DFT results

[PBE+U] tungsten iridium oxide WIrO4 (space group P-6m2): calculated bandgap energy = 0.00 eV